Relaxed structures from a DFT study of an Al vacancy near the interface of Al2O3 on Al0.25Ga0.75N(0001)

They can include metastable forms and reference structures, such as a clean host or a free molecule. Learned potentials proposed many of the starting structures, and made any amorphous part.

A periodic cell (Al70Ga56H4N75O79, charge -3), relaxed in HSE06:
284
Lattice="11.4785 0 0 -0.4415 11.47 0 -0.3357 -0.4538 23.5157" pbc="T T T"
N 3.492 0.886 0.003
N 5.575 3.181 0.019
N 0.801 10.093 0.048
N 8.722 2.399 0.139
N 2.529 3.999 0.109
N 10.951 4.799 0.101
N 7.843 5.497 0.057
N 0.357 1.685 0.18
N 4.713 6.293 0.196
N 6.922 8.595 0.178
N 3.955 9.331 0.248
N 6.534 0.164 0.301
N 1.74 7.088 0.264
N 10.043 7.849 0.305
N 9.115 10.922 0.308
Al 5.173 1.459 0.729
Ga 2.179 2.179 0.729
Ga 7.347 3.721 0.693
Ga 10.478 3.007 0.751
Ga 4.319 4.466 0.77
Ga 1.223 5.261 0.801
Ga 9.573 6.007 0.809
Ga 6.539 6.766 0.789
Ga 2.567 10.624 0.759
Ga 10.956 11.345 0.807
Al 8.282 0.717 0.873
Al 3.488 7.576 0.851
Ga 0.356 8.354 0.852
Ga 8.671 9.094 0.898
Al 5.668 9.838 0.868
N 8.234 0.681 2.734
N 5.171 1.398 2.655
N 2.152 2.171 2.681
N 10.511 2.975 2.684
N 7.388 3.733 2.67
N 4.316 4.493 2.711
N 1.239 5.312 2.733
N 9.604 6.022 2.747
N 6.521 6.801 2.731
N 3.397 7.562 2.726
N 5.66 9.892 2.741
N 2.552 10.668 2.699
N 10.946 11.374 2.731
N 0.39 8.308 2.778
N 8.723 9.091 2.8
Al 6.501 0.187 3.347
Al 3.44 0.932 3.341
Ga 8.728 2.475 3.349
Ga 5.633 3.196 3.337
Ga 2.544 3.98 3.348
Ga 0.361 1.702 3.377
Ga 10.948 4.754 3.378
Ga 7.832 5.503 3.373
Ga 4.749 6.284 3.367
Al 1.678 7.048 3.383
Ga 10.067 7.812 3.401
Ga 6.956 8.583 3.419
Ga 3.865 9.37 3.359
Ga 0.807 10.121 3.403
Ga 9.161 10.895 3.401
N 6.518 0.179 5.233
N 3.411 0.885 5.224
N 0.306 1.735 5.297
N 8.762 2.474 5.269
N 5.637 3.217 5.277
N 2.54 3.995 5.265
N 10.931 4.731 5.3
N 7.812 5.544 5.313
N 4.796 6.317 5.308
N 1.665 7.043 5.268
N 10.035 7.85 5.335
N 3.844 9.383 5.295
N 0.839 10.126 5.314
N 9.159 10.846 5.319
N 6.99 8.562 5.354
Ga 8.293 0.688 5.934
Ga 5.161 1.426 5.918
Ga 7.42 3.723 5.944
Ga 4.301 4.5 5.912
Ga 9.615 6.025 5.949
Al 6.532 6.806 5.923
Ga 3.424 7.582 5.929
Ga 5.633 9.874 5.924
Al 2.547 10.638 5.927
Ga -0.084 -0.061 6.018
Ga 2.086 2.195 5.998
Al 10.49 2.973 5.973
Ga 1.218 5.249 5.957
Ga 0.352 8.348 5.962
Al 8.741 9.107 5.957
N 10.293 3.097 7.75
N 2.304 2.295 7.835
N 4.28 4.543 7.842
N 6.53 6.812 7.804
N 8.718 9.101 7.84
N 2.578 10.594 7.817
N 8.289 0.713 7.881
N 5.203 1.423 7.856
N 7.378 3.71 7.885
N 1.253 5.224 7.921
N 9.61 6.062 7.876
N 3.433 7.623 7.879
N 0.37 8.28 7.898
N 5.583 9.87 7.866
N -0.533 11.218 7.851
Al 8.765 2.472 8.449
Ga 5.59 3.231 8.435
Ga 4.764 6.308 8.422
Ga 6.961 8.618 8.441
Ga 6.527 0.191 8.497
Ga 3.374 0.936 8.477
Al 2.571 3.951 8.465
Ga 10.891 4.678 8.483
Ga 7.85 5.517 8.456
Ga 1.674 7.025 8.512
Ga 10.057 7.826 8.495
Al 3.848 9.384 8.469
Ga 0.788 10.12 8.525
Ga 9.246 10.929 8.498
N 8.757 2.47 10.355
N 5.591 3.271 10.39
N 2.638 3.977 10.402
N 7.802 5.541 10.42
N 4.758 6.276 10.352
N 6.925 8.691 10.386
N 3.848 9.403 10.375
N 6.463 0.193 10.465
N 3.384 0.879 10.472
N 10.857 4.698 10.481
N 1.681 7.006 10.506
N 10.054 7.77 10.46
N 0.848 10.038 10.515
N 9.206 10.887 10.461
N 0.284 1.667 10.898
Ga 7.402 3.713 10.904
Ga 1.206 5.167 10.899
Ga 6.495 6.864 10.949
Ga 5.124 1.503 11.002
Ga 2.043 2.188 10.979
Al 10.462 2.906 11.039
Al 4.358 4.551 10.983
Ga 3.476 7.59 10.967
Ga 8.744 9.123 10.975
Al 5.584 9.908 10.984
Ga 8.288 0.69 11.053
Ga 9.54 6.008 11.145
Ga 0.337 8.266 11.128
Al 2.541 10.607 11.093
Ga -0.054 -0.143 11.18
H 8.253 0.725 12.601
O 6.559 7.34 12.732
O 5.308 9.899 12.735
O 7.352 3.431 12.77
O 4.71 4.75 12.768
O 1.081 4.945 12.756
O 3.839 7.47 12.789
O 9.03 8.975 12.822
O 4.822 1.991 12.868
O 10.365 3.043 12.918
O 2.585 10.792 12.909
O 1.988 2.42 13.043
O 8.981 6.144 13.015
O -0.246 10.669 13.024
O 0.215 7.871 13.058
Al 8.116 7.666 13.532
Al 0.569 3.398 13.587
Al 5.722 3.394 13.618
Al 5.282 8.291 13.682
Al 8.768 2.903 13.771
Al 3.968 6.029 13.803
Al 0.811 6.357 13.774
Al 4.153 10.745 13.841
Al 10.548 9.192 13.902
Al 3.413 2.125 13.981
Al 1.142 11.128 14.162
O 8.721 1.313 14.637
O -0.401 5.574 14.732
O 2.383 6.148 14.672
O 5.591 0.368 14.831
Al 9.305 5.761 14.783
O 6.934 8.568 14.761
O 4.205 3.5 14.871
O 5.077 6.776 14.925
O 4.213 9.302 14.871
O 3.171 0.654 15.004
O 0.473 0.82 15.044
O 9.497 7.656 15.02
O 6.732 2.916 15.096
O 9.046 4.006 15.093
O 9.495 10.205 15.115
Al 10.197 0.454 15.227
O 0.799 9.67 15.168
Al 7.077 1.088 15.427
O 0.739 3.378 15.366
O 7.501 5.861 15.566
Al 8.024 9.53 15.813
Al 6.484 7.249 16
Al 7.522 4.147 16.203
Al -0.169 4.75 16.325
Al 4.544 0.731 16.351
Al 2.328 6.298 16.444
O 7.299 11.004 16.396
Al 0.545 1.944 16.535
Al 4.388 3.837 16.601
Al 4.002 9.004 16.551
O 10.33 1.262 16.773
O 2.493 8.058 16.763
Al 0.993 9.113 16.791
O 9.712 5.728 16.901
Al 9.598 7.497 16.927
O 6.173 1.323 17.038
O 0.772 6.015 17.042
O 7.954 8.208 17.015
O 3.839 2.245 17.149
O 5.29 7.937 17.227
O 5.953 4.397 17.263
O 3.307 5.095 17.298
O 10.815 8.752 17.318
O 3.964 10.639 17.303
O -0.225 3.399 17.554
O 8.501 3.688 17.691
Al 7.188 0.265 17.913
Al 9.63 2.37 17.943
O 1.506 1.329 17.99
O 1.583 9.806 18.371
O 8.503 1.091 18.639
Al 9.076 5.236 18.581
Al 3.271 2.231 18.817
O 9.726 7.167 18.929
Al 5.065 7.579 18.946
Al 10.275 9.172 19.004
Al 1.521 -0.084 19.093
Al 5.892 4.542 19.077
O 5.913 10.698 19.08
O 2.104 3.587 19.208
Al 2.934 5.211 19.239
O 8.687 10.019 19.22
Al 4.09 10.567 19.205
O -0.628 10.902 19.186
Al 0.275 3.363 19.325
O 4.654 5.919 19.313
O 3.751 8.732 19.273
O 1.717 6.566 19.408
O 3.401 0.521 19.462
O 10.565 2.049 19.482
O 4.781 3.195 19.541
O 10.642 4.845 19.505
Al 1.961 8.368 19.537
Al 9.852 0.377 19.558
O 7.531 5.122 19.588
Al -0.162 6.572 19.683
Al 7.113 9.59 19.713
O 6.494 8.004 19.804
O 0.149 8.43 19.966
O 1.586 -0.342 21.011
O 6.714 2.011 21.207
O 0.547 3.528 21.208
O 3.055 5.021 21.171
O 3.991 10.535 21.183
O 9.281 0.523 21.279
O 3.396 2.194 21.416
Al 5.221 2.853 21.437
O 5.792 4.68 21.414
O 2.064 8.604 21.351
O 8.935 3.765 21.468
Al 7.589 5.043 21.533
O 10.826 6.287 21.451
O 7.23 9.668 21.483
Al 3.181 0.371 21.551
O 8.017 6.841 21.601
O 4.823 7.557 21.591
O 10.017 9.194 21.593
Al 0.482 9.52 21.626
Al 10.594 4.468 21.709
Al 8.328 2.038 21.77
Al 2.237 3.549 21.751
Al 6.624 7.988 21.761
Al 4.466 5.81 21.852
Al 3.682 8.929 21.907
Al 9.631 7.456 21.998
Al 8.742 10.389 22.013
H 0.017 1.209 22.678
H 6.22 -0.315 22.794
H 1.375 6.662 22.762

A periodic cell (Al141Ga112H8N150O158, charge +4, net moment 1 μB), relaxed in HSE06:
569
Lattice="11.037 11.47 0 -11.92 11.47 0 -0.3357 -0.4538 23.5157" pbc="T T T"
N -8.437 12.36 0.031
N 3.036 12.358 0.013
N 5.122 14.653 0.045
N 2.522 4.001 0.123
N -0.538 4.801 0.112
N -3.649 5.502 0.067
N 0.792 10.095 0.064
N -6.354 14.651 0.066
N 2.079 15.471 0.119
N -0.981 16.263 0.122
N -4.089 16.965 0.082
N 0.353 21.566 0.101
N 0.347 1.681 0.241
N 4.698 6.29 0.215
N -4.568 8.599 0.193
N 6.905 8.591 0.194
N -0.097 13.155 0.201
N -3.208 13.87 0.163
N 8.268 13.875 0.153
N 4.259 17.764 0.211
N 1.723 7.084 0.281
N -1.448 7.852 0.324
N -7.54 9.332 0.268
N 3.932 9.329 0.251
N -2.374 10.928 0.333
N -5.399 11.638 0.336
N 6.075 11.634 0.313
N 1.284 18.55 0.292
N -1.89 19.311 0.338
N 9.109 10.924 0.357
Ga -1.023 3.023 0.731
Ga 2.553 10.628 0.749
Al -6.755 12.933 0.738
Al 4.713 12.935 0.715
Ga -9.735 13.658 0.715
Ga 1.728 13.651 0.713
Ga -1.455 14.474 0.749
Ga -4.582 15.187 0.688
Ga 6.886 15.201 0.669
Ga 1.214 5.26 0.792
Ga -1.922 6.013 0.79
Ga -4.951 6.77 0.775
Al 3.473 7.577 0.842
Ga 0.344 8.359 0.844
Ga -8.909 10.629 0.76
Ga -0.532 11.343 0.802
Ga -7.61 15.937 0.772
Ga 3.865 15.937 0.76
Ga 0.769 16.719 0.8
Ga -2.361 17.462 0.805
Ga -5.396 18.23 0.778
Al 3.037 19.045 0.85
Ga -0.097 19.81 0.845
Ga -0.973 22.808 0.824
Ga -2.822 9.101 0.892
Ga 8.647 9.079 0.887
Al -5.82 9.839 0.866
Al 5.645 9.837 0.852
Al -3.648 12.192 0.884
Al 7.813 12.198 0.859
N -0.992 2.993 2.702
N 4.295 4.491 2.747
N -4.974 6.808 2.737
N 6.504 6.795 2.743
N 3.384 7.564 2.735
N 5.642 9.893 2.746
N -8.931 10.678 2.743
N 2.535 10.673 2.716
N -0.546 11.376 2.749
N 7.763 12.164 2.746
N -6.774 12.867 2.698
N 4.706 12.871 2.668
N -9.776 13.65 2.715
N 1.692 13.643 2.695
N -1.422 14.442 2.708
N -4.54 15.197 2.699
N 6.93 15.21 2.678
N 3.853 15.969 2.726
N 2.94 19.039 2.746
N 1.233 5.306 2.758
N -1.889 6.031 2.751
N 0.38 8.313 2.79
N -2.771 9.101 2.813
N 8.7 9.075 2.817
N -5.834 9.897 2.76
N 10.928 11.377 2.833
N -3.698 12.158 2.767
N 0.781 16.773 2.762
N -2.324 17.483 2.77
N -0.065 19.767 2.803
Ga 0.355 1.761 3.283
Ga -0.546 4.786 3.347
Ga -3.665 5.515 3.339
Ga 4.732 6.287 3.344
Ga -7.611 9.364 3.35
Ga 3.843 9.371 3.332
Ga 9.081 10.878 3.31
Al -5.432 11.66 3.34
Al 6.021 11.659 3.318
Al 2.977 12.405 3.321
Ga -0.093 13.17 3.344
Ga -3.199 13.948 3.349
Ga 8.254 13.964 3.313
Ga -6.294 14.668 3.321
Ga 5.172 14.672 3.3
Ga 2.091 15.443 3.331
Ga 4.299 17.755 3.342
Ga 0.392 21.549 3.345
Ga 2.535 3.989 3.352
Al 1.667 7.056 3.363
Ga -1.425 7.823 3.364
Ga -4.535 8.584 3.396
Ga 6.918 8.571 3.391
Ga 0.792 10.123 3.384
Ga -2.329 10.898 3.383
Al -8.493 12.413 3.35
Ga -0.986 16.212 3.371
Ga -4.105 16.969 3.35
Al 1.232 18.502 3.371
Ga -1.871 19.263 3.371
N 6.058 11.653 5.23
N 2.947 12.371 5.245
N 0.275 1.75 5.327
N -2.734 2.48 5.278
N 2.514 3.961 5.342
N -0.562 4.742 5.306
N -3.681 5.553 5.303
N -6.699 6.322 5.311
N 4.776 6.312 5.312
N 1.655 7.043 5.27
N -1.456 7.857 5.321
N -7.662 9.399 5.319
N 3.826 9.391 5.292
N 0.811 10.136 5.335
N 9.122 10.835 5.334
N -2.323 10.852 5.341
N -5.425 11.66 5.252
N -8.565 12.383 5.309
N -0.143 13.197 5.308
N -3.153 13.951 5.316
N -6.295 14.684 5.292
N 5.182 14.691 5.268
N 2.088 15.447 5.291
N -1.008 16.178 5.341
N -4.121 17.013 5.314
N 1.21 18.508 5.284
N -1.897 19.309 5.342
N -4.504 8.572 5.355
N 6.971 8.562 5.357
N -10.67 10.123 5.365
Ga 10.905 11.393 5.45
Al -1.03 3.013 5.861
Ga -4.096 3.753 5.892
Ga 4.31 4.509 5.884
Ga 1.204 5.278 5.938
Ga -1.892 6.057 5.896
Al -4.96 6.816 5.896
Al 6.514 6.797 5.89
Ga -8.055 7.58 5.906
Ga 3.416 7.59 5.901
Ga 0.333 8.343 5.918
Al -2.755 9.102 5.917
Al 8.711 9.065 5.899
Ga -5.849 9.875 5.903
Ga 5.608 9.872 5.889
Al -8.937 10.637 5.927
Al 2.534 10.638 5.909
Ga -0.545 11.396 5.949
Ga -3.645 12.158 5.917
Ga 7.802 12.176 5.874
Ga -6.758 12.909 5.906
Ga 4.705 12.911 5.875
Ga 1.637 13.662 5.93
Al -1.429 14.425 5.939
Ga -4.516 15.201 5.912
Ga 3.859 15.982 5.874
Ga 0.767 16.707 5.931
Ga -2.331 17.481 5.914
Ga -0.112 19.774 5.919
Ga 2.041 2.197 5.955
N -1.198 3.156 7.73
N 4.271 4.495 7.831
N -1.881 6.067 7.843
N -4.954 6.819 7.79
N 6.532 6.796 7.786
N -2.734 9.122 7.817
N 8.756 9.083 7.819
N 5.583 9.885 7.849
N 2.561 10.613 7.813
N 4.698 12.929 7.835
N 3.81 15.975 7.822
N -4.075 3.714 7.854
N 1.255 5.252 7.927
N -8.057 7.628 7.875
N 3.437 7.632 7.86
N 0.343 8.334 7.871
N -5.886 9.891 7.86
N -8.925 10.613 7.86
N -0.51 11.428 7.911
N -3.651 12.187 7.882
N 7.827 12.186 7.863
N -6.8 12.923 7.871
N 1.606 13.695 7.913
N -1.43 14.378 7.857
N -4.492 15.171 7.872
N 0.797 16.671 7.918
N -2.306 17.482 7.868
N -0.101 19.759 7.895
N 1.965 2.232 8.123
Al -2.791 2.472 8.445
Ga -3.643 5.541 8.449
Ga -6.712 6.291 8.409
Ga 4.754 6.313 8.407
Ga -4.504 8.623 8.433
Ga 6.898 8.581 8.419
Ga 5.158 14.718 8.425
Al 2.601 4.089 8.533
Ga -0.572 4.826 8.49
Ga 1.678 7.1 8.5
Ga -1.427 7.837 8.496
Al -7.555 9.351 8.478
Al 3.842 9.389 8.458
Ga 0.799 10.111 8.526
Ga -2.289 10.901 8.496
Ga -5.411 11.671 8.507
Ga 5.983 11.675 8.496
Ga 2.932 12.393 8.499
Al -0.118 13.16 8.538
Al -3.174 13.921 8.459
Ga -6.29 14.714 8.451
Al 2.128 15.42 8.474
Ga -1.023 16.171 8.51
Ga -4.083 16.982 8.471
Ga 1.268 18.433 8.506
Ga -1.87 19.228 8.53
Ga 8.837 10.787 8.58
Ga -8.479 12.358 8.607
Ga -10.371 9.775 8.703
N 0.729 2.043 8.757
N 0.618 2.125 10.008
N -2.68 2.457 10.313
N -6.696 6.271 10.328
N 4.797 6.317 10.324
N -3.138 13.942 10.343
N 2.731 4.092 10.411
N -3.652 5.538 10.401
N -1.409 7.783 10.442
N -4.536 8.698 10.367
N 6.937 8.719 10.351
N -7.629 9.411 10.372
N 3.867 9.434 10.352
N -2.261 10.89 10.443
N 9.244 10.869 10.426
N -6.306 14.747 10.384
N 5.172 14.737 10.36
N 2.226 15.432 10.385
N -4.105 17.011 10.423
N -0.577 4.759 10.451
N 1.709 7.072 10.468
N 0.853 10.057 10.488
N -5.451 11.673 10.469
N 6.043 11.691 10.455
N -8.525 12.351 10.537
N 2.936 12.36 10.467
N -0.133 13.152 10.491
N -1.039 16.164 10.485
N 1.278 18.457 10.478
N -1.848 19.218 10.473
N -10.586 9.981 10.568
Ga -4.08 3.736 10.906
Ga 1.258 5.269 10.903
Ga -4.499 15.181 10.931
Ga 0.807 16.618 10.91
Al -1.046 3.039 10.955
Al 4.456 4.62 11.008
Ga -4.963 6.867 10.959
Ga 6.513 6.87 10.974
Ga -7.955 7.575 10.989
Ga 3.509 7.627 10.974
Ga 8.698 9.013 11.037
Ga -2.727 9.12 11.009
Al -5.862 9.903 10.998
Al 5.583 9.927 11.001
Ga 4.672 12.993 11.028
Al 3.953 16.023 10.986
Ga 2.305 2.361 11.104
Al 2.552 10.606 11.104
Ga -3.618 12.159 11.064
Ga 7.818 12.204 11.089
Ga -6.731 12.992 11.072
Ga 1.647 13.683 11.073
Al -1.456 14.388 11.052
Ga -1.941 6.058 11.174
Ga 0.343 8.283 11.151
Al -8.868 10.597 11.201
Ga -0.497 11.288 11.186
Ga -2.384 17.438 11.204
Ga -0.086 19.559 11.227
Ga -1.05 22.281 11.346
H 7.995 12.082 12.604
H -3.609 12.182 12.602
O 1.192 5.008 12.708
O -4.857 7.344 12.717
O 6.636 7.404 12.712
O -6.145 9.899 12.729
O 5.335 9.942 12.733
O 6.913 14.767 12.71
O 4.334 16.214 12.743
O 0.737 16.429 12.731
O -1.029 2.934 12.76
O -7.579 7.464 12.781
O 3.915 7.498 12.763
O -2.397 8.948 12.82
O -7.213 13.515 12.847
O 4.304 13.475 12.838
O -4.589 14.815 12.752
O -7.133 16.259 12.765
O -2.813 20.426 12.83
O 1.871 2.431 12.94
O 2.586 10.774 12.891
O -1.514 14.429 12.872
O -2.464 6.098 12.993
O 0.248 7.865 13.036
O -0.241 10.717 12.981
O -8.879 10.753 12.967
O 1.444 13.876 12.989
O -2.907 17.586 13.021
O -0.174 19.281 13.092
O -0.668 22.101 13.076
Al -3.299 7.636 13.566
Al 5.266 14.824 13.628
Al -3.745 19.116 13.594
Al -2.71 2.819 13.733
Al 0.491 3.612 13.66
Al -6.125 8.275 13.712
Al 5.342 8.33 13.708
Al -6.23 14.856 13.651
Al 0.071 15.002 13.683
Al 4.024 6.066 13.8
Al 0.86 6.381 13.799
Al -3.166 14.299 13.758
Al 3.596 17.485 13.803
Al 0.435 17.779 13.839
Al -7.28 10.711 13.866
Al 4.144 10.765 13.856
Al -0.893 9.181 13.958
Al -8.621 13.641 14.016
Al 2.892 13.615 13.989
Al -1.327 20.562 14.09
Al 1.141 11.134 14.18
Al -10.301 11.116 14.285
O -0.342 5.291 14.542
O 2.443 6.179 14.636
O -3.227 12.731 14.625
O 8.277 12.714 14.588
O -0.804 16.767 14.586
O 2.02 17.601 14.655
Al -2.123 5.687 14.79
O -4.488 8.55 14.75
O 6.997 8.573 14.765
O -6.383 11.885 14.82
O 5.136 11.876 14.822
O -7.776 15.005 14.846
O 3.742 14.975 14.84
Al -2.572 17.152 14.819
O -6.337 6.765 14.913
O 5.137 6.805 14.905
O -7.198 9.288 14.886
O 4.262 9.323 14.872
O -2.416 3.93 15.012
O -1.845 7.58 14.969
O 2.703 12.111 14.964
O -8.837 12.163 15.017
O -2.272 19.071 14.992
O 0.444 0.759 15.075
O 0.746 9.627 15.109
O -1.991 10.186 15.118
O 0.02 12.258 15.067
O -5.229 14.375 15.091
O 6.303 14.369 15.058
O -2.905 15.41 15.051
O 9.489 10.169 15.154
O 0.313 21.06 15.164
Al -1.737 11.908 15.263
Al 9.731 11.893 15.289
O 0.868 3.316 15.371
Al -4.866 12.545 15.448
Al 6.634 12.547 15.444
O 0.441 14.808 15.409
O -3.928 5.835 15.506
O -4.376 17.331 15.521
Al -3.457 9.534 15.847
Al 8.012 9.544 15.884
Al -4.934 7.222 16.017
Al 6.527 7.239 16.021
Al -3.955 4.13 16.171
Al -4.415 15.607 16.187
Al -0.096 4.727 16.314
Al -0.531 16.207 16.336
Al 2.379 6.361 16.41
O -4.211 10.995 16.408
O 7.302 11.027 16.43
Al -7.392 12.225 16.381
Al 4.108 12.218 16.365
Al 1.958 17.81 16.423
Al 0.567 1.919 16.563
Al -7.416 9.022 16.58
Al 4.046 9.036 16.564
Al 0.124 13.396 16.565
Al -7.567 15.334 16.595
Al 3.923 15.313 16.591
O -8.922 8.085 16.744
O 2.533 8.107 16.723
O -1.161 1.296 16.779
O -1.705 5.665 16.776
O 0.742 6.171 16.774
Al 0.995 9.097 16.764
O -1.596 12.767 16.77
O -2.152 17.148 16.807
O 0.312 17.656 16.786
Al 0.569 20.517 16.817
Al -1.804 7.448 16.903
O -3.467 8.145 16.961
O -5.756 12.797 17.043
O 5.739 12.821 17.036
Al -2.259 18.922 16.952
O -3.916 19.624 16.985
O -8.092 13.737 17.14
O 3.382 13.717 17.124
O -6.141 7.933 17.231
O 5.324 7.948 17.227
O -5.986 15.898 17.225
O 5.505 15.879 17.213
O 3.263 5.114 17.286
O -0.669 8.772 17.294
O -7.519 10.656 17.308
O 3.977 10.664 17.308
O 2.83 16.557 17.294
O -1.108 20.235 17.326
O -0.166 3.412 17.546
O -2.966 3.702 17.65
O -0.627 14.889 17.558
O -3.424 15.175 17.669
Al -4.748 11.743 17.938
Al -1.853 2.386 17.962
Al 6.732 11.774 17.954
O -10.394 12.781 17.992
O 1.084 12.799 18.003
Al -2.303 13.855 17.951
O -9.909 9.781 18.384
O 1.56 9.8 18.352
Al -2.39 5.239 18.553
O -3.423 12.57 18.64
Al -2.838 16.7 18.574
O 8.062 12.582 18.668
O -1.751 7.069 18.828
Al -8.643 13.704 18.823
Al 2.811 13.695 18.802
O -2.195 18.552 18.863
Al -6.406 7.578 18.954
Al 5.065 7.587 18.952
Al -1.187 9.237 18.956
Al 5.447 16.012 19.039
Al -1.626 20.699 18.991
O -5.573 10.699 19.097
O 5.911 10.717 19.103
Al -10.385 11.378 19.106
Al 1.086 11.381 19.1
Al -6.033 16.019 19.052
O 2.115 3.587 19.225
Al 2.923 5.225 19.246
O -2.792 10.013 19.213
O 8.693 10.017 19.237
Al -7.389 10.562 19.232
Al 4.09 10.569 19.226
O -0.632 10.939 19.172
O 1.662 15.055 19.228
O -1.064 22.402 19.195
Al 0.29 3.363 19.341
O 4.646 5.921 19.3
O 1.668 6.56 19.33
O -7.734 8.723 19.278
O 3.736 8.732 19.265
Al -0.163 14.829 19.348
Al 2.488 16.68 19.255
O 4.207 17.385 19.298
O 1.23 18.024 19.346
O -0.906 2.064 19.481
O -0.832 4.828 19.501
Al 1.933 8.365 19.518
O -8.521 11.99 19.481
O 2.956 11.99 19.474
O -1.367 13.536 19.479
O -7.13 14.663 19.532
O 4.338 14.665 19.516
O -1.278 16.303 19.513
O -3.951 5.108 19.565
Al -2.074 11.869 19.571
Al 9.416 11.869 19.584
O -4.397 16.584 19.582
Al 1.503 19.822 19.551
Al -0.195 6.571 19.693
Al -4.365 9.6 19.735
Al 7.112 9.614 19.745
Al -0.633 18.035 19.715
O -4.986 8.012 19.82
O 6.485 8.027 19.821
O 0.099 8.425 19.944
O -0.334 19.89 19.977
O -10.336 11.116 21.035
O 1.138 11.118 21.014
O 0.543 3.526 21.225
O 3.033 5.046 21.175
O -7.502 10.525 21.204
O 3.976 10.525 21.195
O -5.222 13.464 21.24
O 6.257 13.466 21.225
O 0.096 14.991 21.229
O 2.595 16.511 21.177
O 2.03 8.578 21.338
O -2.639 12 21.293
O 8.852 12.001 21.31
O -9.44 8.577 21.368
O -8.517 13.672 21.436
O 2.96 13.671 21.428
Al -6.704 14.326 21.415
Al 4.769 14.325 21.4
O -6.141 16.147 21.435
O 5.341 16.146 21.423
O -2.557 3.765 21.477
Al -3.901 5.046 21.501
O -0.68 6.288 21.452
O -4.247 9.673 21.505
O 7.237 9.673 21.517
Al 2.733 11.844 21.541
O -3.001 15.233 21.486
Al -4.344 16.51 21.517
O -1.119 17.752 21.472
O -3.471 6.84 21.608
O -6.664 7.554 21.609
O 4.81 7.554 21.605
O -1.461 9.201 21.629
Al 0.462 9.518 21.626
Al -8.739 11.844 21.551
O -3.916 18.31 21.617
Al 0.028 20.986 21.643
Al 2.235 3.557 21.746
Al -0.897 4.465 21.697
Al 1.791 15.022 21.745
Al -1.341 15.926 21.714
O -1.896 20.668 21.656
Al -4.862 7.991 21.759
Al 6.61 7.99 21.757
Al -3.603 13.505 21.779
Al 7.874 13.511 21.767
Al 4.456 5.81 21.858
Al -7.813 8.916 21.911
Al 3.652 8.916 21.895
Al 4.02 17.279 21.856
Al -1.862 7.464 22.011
Al -2.738 10.398 22.028
Al 8.746 10.396 22.04
Al -2.305 18.925 22.021
H 0.004 1.187 22.736
H -0.443 12.682 22.697
H 1.359 6.657 22.778
H -5.708 11.167 22.827
H 5.757 11.158 22.804
H 0.924 18.119 22.788
